DFT results

| formula | symmetry | case | method | remark | result | measured |
|---|---|---|---|---|---|---|
| Al₆P₅N | P31m | neutral P vacancy (site 2 of 2), 36-atom cell, from the pure elements | PBE+D3(BJ) | doubtful: it includes the strain energy of another functional's geometry | formation enthalpy 4.07 eV | - |
| tungsten disulphide (WS₂) | - | As substituting for S in a sheet, 1 in 24 | r2SCAN | doubtful | substitution energy E_sub 2.28 eV | - |
| Al2GeSiO7 | Cm | - | LDA | doubtful: it includes the strain energy of another functional's geometry | formation energy from the elements -2.93 eV atom⁻¹ | - |
| GaAl3As4 | P1 | Si substituting for Ga, 1 in 4 | PBE+D3(BJ) | - | calculated largest energy gap near the Fermi level 1.287 eV; calculated energy gap between occupied and unoccupied states 0.000 eV | undoped Ga0.25Al0.75As (alloy, F-43m): band gap = 2.0 eV (300 K, indirect, Schottky barrier photoresponse) |
| K₂TaNbO₆ | Pm | neutral O vacancy (site 1 of 5), 30-atom cell | BLYP | doubtful: the moment doesn't fit the electron count, so bands are partly filled on this k-mesh | net spin magnetization integrated over the cell 0.691 μB; maximum local spin moment 0.190 μB | - |
| low cristobalite (silicon dioxide) | - | (100) facet, 5.0 Å film | MACE-MPA-0+D3(BJ) (machine-learned potential) | - | surface energy 0.85 J/m2 | SiO2 (amorphous): mean surface energy = 0.26 J/m² (296 K, total surface energy (enthalpy), heat of solution) |
| rock-salt cadmium(II) oxide | - | Cr substituting for Cd, 6.25% Cr | PBEsol | doubtful: the moment doesn't fit the electron count, so bands are partly filled on this k-mesh | net spin magnetization integrated over the cell 3.037 μB; maximum local spin moment 2.704 μB | - |
| Cd2HgS2Se | P3m1 | - | PBE | - | bulk elastic modulus 50 GPa | - |
| L11 PtCu(112̄0) surface | R3̄m | 8.2 Å film | PET-MAD-S 1.6 (machine-learned potential) | - | surface energy 2.21 J/m2 | - |
| GeSi₂N₄ | I4̄2d | - | PBE | - | calculated energy band gap 3.34 eV | - |
| InGa₂AlO₆ | Cm | neutral O vacancy (next to 1 Ga), 30-atom cell, from the pure elements | PBE | - | formation enthalpy 3.57 eV | - |
| Ga₆Te₅S | - | 2D sheet | PBE+D3 | doubtful: it includes the strain energy of another functional's geometry | ΔE_mix vs. isostructural 2D GaS and 2D GaTe 14.93 meV/atom | - |
| MnGe | P213 | (001) surface, 7.1 Å film | PBEsol | doubtful: it includes the strain energy of another functional's geometry | surface energy 1.71 J/m2 | - |
| CoCuGaAs(010) surface | Pmn2₁ | 17.3 Å film | PBE | - | average distance from each atom to its closest neighbor 2.382 angstrom; slab thickness d between the centres of the outermost atoms 16.77 angstrom; minimum nearest-neighbour distance 2.268 angstrom | - |
| PdAuCuSn₂(112̄0) surface | P3m1 | 8.9 Å film | PBEsol | - | density of states N(E) averaged over approximately EF ± 0.2 eV 0.463 states/eV per atom | - |
| SiGe5N8 | Pm | C substituting for N (site 5 of 8), 1 in 16 | PBE0@PBE | - | calculated energy gap between occupied and unoccupied states 2.754 eV; net spin magnetization integrated over the cell 1 μB; maximum local spin moment 0.247 μB | - |